DFT results

amorphous Ta50Ti32Bi18 oxide by r²SCAN+rVV10 (remark: a learned potential made the glass) → high-frequency dielectric constant 4.94, static permittivity εs 26.0
(HfO$_{2}$)$_{0.675}$(Al$_{2}$O$_{3}$)$_{0.192}$(Ta$_{2}$O$_{5}$)$_{0.132}$ glass by r²SCAN+rVV10 (remark: a learned potential made the glass) → high-frequency dielectric constant 3.88, static permittivity εs 14.8
Al₀.₃₉B₀.₂₂Ca₀.₂Si₀.₁₉O₁.₄₉₅ glass by r²SCAN+rVV10 (remark: a learned potential made the glass) → high-frequency dielectric constant 2.60, static permittivity εs 7.36
As₂₇S₂₇Se₁₇Te₂₉ glass by r²SCAN+rVV10 (remark: a learned potential made the glass) → high-frequency dielectric constant 10.2, static permittivity εs 19.7
SiAlBaSrOxNy glass (Si:Al:Ba:Sr = 42:23:23:12, O:N = 56:44) by r²SCAN+rVV10 (remark: a learned potential made the glass) → high-frequency dielectric constant 3.42, static permittivity εs 11.9
Al₀.₅₆Si₀.₂₃Ca₀.₂₁O₁.₅₁ glass by r²SCAN+rVV10 (remark: a learned potential made the glass) → high-frequency dielectric constant 2.63, static permittivity εs 7.78
Si₀.₈₄B₀.₁₆O₁.₉₂ glass by r²SCAN+rVV10 (remark: a learned potential made the glass) → high-frequency dielectric constant 2.11, static permittivity εs 3.68
SiAlBOxNy glass (Si:Al:B = 70:24:6, O:N = 32:68) by r²SCAN+rVV10 (remark: a learned potential made the glass) → high-frequency dielectric constant 3.56, static permittivity εs 8.33
SiBOxNy glass (Si:B = 80:20, O:N = 70:30) by r²SCAN+rVV10 (remark: a learned potential made the glass) → high-frequency dielectric constant 2.63, static permittivity εs 4.94
amorphous Sn76Zn14In10 oxide by r²SCAN+rVV10 (remark: a learned potential made the glass) → high-frequency dielectric constant 4.39, static permittivity εs 16.1
AlSiYOxNy glass (Al:Si:Y = 45:30:25, O:N = 88:12) by r²SCAN+rVV10 (remark: a learned potential made the glass) → high-frequency dielectric constant 3.13, static permittivity εs 10.4
Ti₀.₅₈Nb₀.₁₉Al₀.₁₄La₀.₀₉O₁.₉₈ glass by r²SCAN+rVV10 (remark: a learned potential made the glass) → high-frequency dielectric constant 4.97, static permittivity εs 26.3
amorphous Ta–Ti–Ge–O (14.2 at.% Ta, 11.8 at.% Ti, 5 at.% Ge and 69 at.% O) by r²SCAN+rVV10 (remark: a learned potential made the glass) → high-frequency dielectric constant 4.38, static permittivity εs 18.7
amorphous Sn71Ga16Zn13 oxide by r²SCAN+rVV10 (remark: a learned potential made the glass) → high-frequency dielectric constant 4.18, static permittivity εs 15.9
Si₀.₆B₀.₂₁Al₀.₁₉O₁.₈ glass by r²SCAN+rVV10 (remark: a learned potential made the glass; the cells have voids) → high-frequency dielectric constant 2.21, static permittivity εs 4.26
HfAlOxNy glass (Hf:Al = 95:5, O:N = 86:14) by r²SCAN+rVV10 (remark: a learned potential made the glass) → high-frequency dielectric constant 4.83, static permittivity εs 22.5
As₂₅Se₆₈Sn₇ glass by r²SCAN+rVV10 (remark: a learned potential made the glass) → high-frequency dielectric constant 7.99, static permittivity εs 11.4
HfSiOxNy glass (Hf:Si = 75:25, O:N = 50:50) by r²SCAN+rVV10 (remark: a learned potential made the glass) → high-frequency dielectric constant 5.25, static permittivity εs 21.7
S₄₃Sb₅₇ glass by r²SCAN+rVV10 (remark: a learned potential made the glass) → high-frequency dielectric constant 13.1, static permittivity εs 29.1
Ta₀.₈₄Ba₀.₁₆O₂.₂₆ glass by r²SCAN+rVV10 (remark: a learned potential made the glass) → high-frequency dielectric constant 3.93, static permittivity εs 18.0
B₀.₇Ca₀.₃O₁.₃₅ glass by r²SCAN+rVV10 (remark: a learned potential made the glass) → high-frequency dielectric constant 2.60, static permittivity εs 7.23
Zn₀.₄₁In₀.₃₈Sn₀.₂₁O₁.₄ glass by r²SCAN+rVV10 (remark: a learned potential made the glass) → high-frequency dielectric constant 4.44, static permittivity εs 15.7
amorphous Si21Ge15Te56Se8 by r²SCAN+rVV10 (remark: a learned potential made the glass) → high-frequency dielectric constant 10.3, static permittivity εs 14.9
amorphous Hf75Mg25 oxide by r²SCAN+rVV10 (remark: a learned potential made the glass) → high-frequency dielectric constant 4.08, static permittivity εs 18.7